DFT results

Within r2SCAN+rVV10, Bi3SbSe3 (No. 11) is found to have a modulus of elasticity in shear of 16 GPa and a modulus of elasticity in tension of 40 GPa.
Within r2SCAN+rVV10, NaBiSe2 (No. 166) is found to have a modulus of elasticity in shear of 25 GPa and a modulus of elasticity in tension of 63 GPa.
Within DFT (r2SCAN), tungsten(VI) oxide (No. 168) is found to have a modulus of elasticity in shear of 47 GPa and a modulus of elasticity in tension of 119 GPa.
AgSbTeO6 (No. 33) was studied in DFT (r2SCAN), where its modulus of elasticity in shear equals 64.7 GPa and its modulus of elasticity in tension equals 165 GPa.
Within DFT (r2SCAN), Ba2CaO3 (No. 164) is found to have a modulus of elasticity in shear of 42 GPa and a modulus of elasticity in tension of 108 GPa.
Within DFT (r2SCAN), DyFeB4 (No. 65) is found to have a modulus of elasticity in shear of 192 GPa and a modulus of elasticity in tension of 439 GPa.
Within DFT (r2SCAN), Mn2Pd5Sn (No. 55) is found to have a modulus of elasticity in shear of 57 GPa and a modulus of elasticity in tension of 151 GPa.
V9CN8 (No. 187) was studied in DFT (r2SCAN), where its modulus of elasticity in shear equals 254 GPa and its modulus of elasticity in tension equals 614 GPa.
Zn3AsI3 (No. 25) was studied in r2SCAN+rVV10, where its modulus of elasticity in shear equals 16 GPa and its modulus of elasticity in tension equals 40 GPa.
V4CAs3 (No. 194) was studied in DFT (r2SCAN), where its modulus of elasticity in shear equals 116 GPa and its modulus of elasticity in tension equals 286 GPa.
Within r2SCAN+rVV10, PbPt2O4 (P-1) is found to have a modulus of elasticity in shear of 60 GPa and a modulus of elasticity in tension of 153 GPa.
anti-ThCr2Si2-type La2BiO2 was studied in r2SCAN+rVV10, where its modulus of elasticity in shear equals 33 GPa and its modulus of elasticity in tension equals 86 GPa.
Within DFT (r2SCAN), Pb4Hf3TiO12 (Pc) is found to have a modulus of elasticity in shear of 60 GPa and a modulus of elasticity in tension of 151 GPa.
B-tantala (No. 15) was studied in DFT (r2SCAN), where its modulus of elasticity in shear equals 78 GPa and its modulus of elasticity in tension equals 197 GPa. Experiment gives Ta2O5 (phase not stated) a shear modulus of 58 GPa (effective C44 of textured sputtered film, surface acoustic waves) and a Young's modulus of 133 GPa (film, dual ion beam sputtered).
Within DFT (r2SCAN), BaCu2O (No. 129) is found to have a modulus of elasticity in shear of 16 GPa and a modulus of elasticity in tension of 45 GPa.
Within DFT (r2SCAN), Sc6IrO12 (R-3) is found to have a modulus of elasticity in shear of 77 GPa and a modulus of elasticity in tension of 201 GPa.
Y3Pd8Sb4 (No. 225) was studied in DFT (r2SCAN), where its modulus of elasticity in shear equals 32 GPa and its modulus of elasticity in tension equals 89 GPa.
Within r2SCAN+U, Bi3Fe2GaO9 (No. 9) is found to have a modulus of elasticity in shear of 41.8 GPa.
Within r2SCAN+U, Lu2BiGa3Mo2O12 (No. 142) is found to have a modulus of elasticity in shear of 65 GPa and a modulus of elasticity in tension of 173 GPa.
Within DFT (r2SCAN), kolymite (Cu7Hg6) is found to have a modulus of elasticity in shear of 12.6 GPa and a modulus of elasticity in tension of 35.8 GPa.
Mn2FeO3 (No. 3) was studied in r2SCAN+U, where its modulus of elasticity in shear equals 66 GPa and its modulus of elasticity in tension equals 175 GPa.
Within DFT (r2SCAN), antifluorite dipotassium oxide is found to have a modulus of elasticity in shear of 15 GPa and a modulus of elasticity in tension of 39 GPa.
π-SnSe (P213) was studied in DFT (r2SCAN), where its modulus of elasticity in shear equals 12 GPa and its modulus of elasticity in tension equals 31 GPa. In experiments on SnSe (Pnma), the shear modulus is 9.7 GPa (ultrasonic pulse echo). In experiments on SnSe (α, Pnma), the Young's modulus is 39 GPa.
ScPtCd (Cmcm) was studied in DFT (r2SCAN), where its modulus of elasticity in shear equals 38 GPa and its modulus of elasticity in tension equals 103 GPa.